Computed values

hybrid DFT (HSE06) run on F4 Li1 Mn1 [P2_1/c, no. 14] finished: lattice constant a = 5.444 Å, lattice parameter b = 4.658 Å, unit-cell edge length c = 5.743 Å, mass per unit volume = 3.429 g/cm3, avg. NN distance rNN = 1.871 Å, conventional-cell β = 113.5 deg
WC run on In2 N1 Ni6 [P4/mmm, no. 123], neutral Ni-site vacancy (V_{Ni}) (13-fold site), 36-atom cell, μi = μi(pure element) (remark: doubtful: it includes the strain energy of another functional's geometry) finished: formation energy E_f = 0.83 eV
mBEEF run on La1 Mg2 Pt1(010) [Cmcm, no. 63], 5.2 Å thick layer finished: work function φ = 2.71 eV
DFT-LDA run on BaAl2S4 [I422], (100) surface, 3.8 Å film finished: electron affinity χ = 3.22 eV
DFT (PBEsol) run on Pd1 Rh1 Sc2 [P4/mmm, no. 123] (remark: without LO-TO splitting) finished: top zone-centre optical mode = 282 1/cm
DFT-LDA run on Co1 La1 P2 Pd1 [P4/nmm, no. 129] (remark: doubtful: it includes the strain energy of another functional's geometry) finished: formation energy from the elements = -1.14 eV per atom
r2SCAN+D4 run on SbS2 [C2/m], sheet, 1 layer (remark: doubtful: it includes the strain energy of another functional's geometry) finished: formation energy from the elements = -0.17 eV per atom
PET-OMat-S (machine-learned potential) run on SrCo5P2 [Immm] finished: θD^el = 463.6 K